compound  space group  method  computed band-gap energy [eV]
YNiGe  P63/mmc  HSE06 hybrid DFT  0.00